When the reaction [C4H9S]* + HfCl4 → Cl* + [C4H9S]HfCl3 at a full inhibitor layer of butanethiol (bound by BuSH + OH* → C4H9S* + H2O; 3.0 per nm²), less one molecule per cell, on hydroxylated monoclinic ZrO2(-111), with 4.5 bridging OH per nm² (1.33 nm² cell) is calculated with r2SCAN+rVV10 (remark: not checked against measurements), the ΔE_r for non-interacting reactants going to non-interacting products is 0.55 eV. When CNH* → CN* + H* on N/Ti-terminated TiN(100) is calculated with r2SCAN+rVV10//rev-vdW-DF2 (remark: not checked against measurements), the reaction energy for separately adsorbed reactants and products is -0.44 eV. We ran rev-vdW-DF2//r2SCAN+rVV10 on the etch step *RuO3 + *F → RuO3F(g) (the Ru is an adatom, and takes F from the terrace) on Ru(0001) + 4.0 F nm⁻² (terrace) (1.01 nm² supercell) (remark: not checked against measurements; its electronic state is in doubt; other bonds change too; the path was followed in a higher electronic state) and found that its reaction energy with the products still adsorbed is 0.25 eV. We ran rev-vdW-DF2 on the reaction Cu(hfac)(vtms)* → Cu(CF3C(O)CC(CF3)O)(vtms)* + H* on Al-terminated θ-CuAl2(001) (hfac: hexafluoroacetylacetonate, vtms: vinyltrimethylsilane, SiC5H12) (remark: this method puts whole depositions too far uphill) and found that its reaction energy for separately adsorbed reactants and products is 0.33 eV. We ran optB88-vdW//rev-vdW-DF2 on *CH3Br → *CH3 + *Br over Mo(321) (remark: not checked against measurements) and found that its reaction energy for separately adsorbed reactants and products is -2.64 eV. We ran r2SCAN+rVV10 on the reaction Si-O + HF → Si-F + H-O of one molecule with one Si-O bond in glassy SiO_x at x = 1.75 (Si40O70 structural model) (at a typical bond of length 1.63 Å, where the Si under attack has 3 O and 1 Si neighbors and the departing O has 2 Si, at 147° to the bond) (remark: this method missed its lab check on reaction energies; the glass is a bond-switching model; the attacked bond doesn't fully break) and found that its energy change on reaction, starting from the free gas and the gas-free glass (negative when favoured) is 0.55 eV. We ran rev-vdW-DF2//r2SCAN+rVV10 on the reaction Ru(chd)(CO)3 → Ru(chd)(CO)2* + CO (Ru(chd)(CO)3 = tricarbonyl(1,3-cyclohexadiene)ruthenium) on amorphous TiO2 with 4.1 OH per nm² (1.46 nm² cell) (remark: not checked against measurements; one patch of a glass that a learned potential made) and found that its reaction energy from the separated reactants to the adsorbed products is 0.52 eV, its ΔE_r for non-interacting reactants going to non-interacting products is 0.73 eV and its desorption energy E_des of the gas-phase product is 0.20 eV. When the reaction O-H* + SiMe2Cl2 → O-SiMe2Cl* + HCl (SiMe2Cl2 = dichlorodimethylsilane) on amorphous SiO2 with 4.1 OH per 100 Å² of surface (surface cell area 1.45 nm²) is calculated with ωB97M-V//r2SCAN+rVV10 with a CCSD(T) cluster correction (remark: not checked against measurements; one patch of a glass that a learned potential made; the reference surface relaxed to a lower form; the slab has a lower form), the reaction energy from the separated reactants to the adsorbed products is -0.69 eV, the ΔE_r for non-interacting reactants going to non-interacting products is -0.45 eV and the desorption energy E_des of the gas-phase product is 0.25 eV.